First-principles data

r2SCAN with HSE06 band edges run on TaCo2 on diamond(001) (remark: this method failed its lab check) finished: Ec − EF at the interface = 4.46 eV, EF − Ev at the interface = 0.83 eV
r2SCAN+rVV10 with HSE06 band edges run on Au(111) on GdAlO₃(110) (remark: this method failed a lab check: a barrier's change between two metals on one substrate; 4f levels left out) finished: Ec − EF at the interface = 3.39 eV, EF − Ev at the interface = 3.44 eV
r2SCAN with HSE06 band edges run on V₂C/GaN(0001̄) stack (remark: this method failed its lab check) finished: Ec − EF at the interface = 0.67 eV, EF − Ev at the interface = 2.48 eV
r2SCAN with HSE06 band edges run on La2Sn5 on AlSb(001) (remark: this method failed its lab check) finished: Ec − EF at the interface = 0.65 eV, EF − Ev at the interface = 0.92 eV
r2SCAN with HSE06 band edges run on NbO/Si(100) stack (remark: this method failed its lab check) finished: Ec − EF at the interface = 0.27 eV, EF − Ev at the interface = 0.84 eV
r2SCAN with HSE06 band edges run on Ta2B on InAlP2(001) (remark: this method failed its lab check) finished: Ec − EF at the interface = 0.94 eV, EF − Ev at the interface = 1.29 eV
r2SCAN with HSE06 band edges run on NbC/SiGe(110) stack (remark: this method failed its lab check) finished: Ec − EF at the interface = 0.67 eV, EF − Ev at the interface = 0.37 eV
r2SCAN+rVV10 with HSE06 band edges run on Pt(001) deposited on HfO₂(001) (tetragonal zirconia type) finished: Ec − EF at the interface = 2.67 eV [measured: Pt on HfO2: Schottky barrier for electrons = 3.3 eV (film, from band gap minus valence band offset, XPS)]